According to B3LYP-D4/C-PCM with 12 explicit outer waters, [TiO(C3H4O3)(OH)2]²⁻ in aqueous solution (trigonal bipyramidal, singlet, ligand bound by 1 alcohol O and 1 carboxyl O; ligand, in any protonation state: L-lactate) has a mean bond length from Ti to the ligand's alcohol O of 1.948 Å, a mean bond length from Ti to the ligand's carboxyl O of 2.147 Å, a mean bond length from Ti to oxo of 1.697 Å, a mean bond length from Ti to hydroxide of 1.927 Å, a number of hydrogen bonds donated to the outer waters of 1 and a number of hydrogen bonds accepted from the outer waters of 8.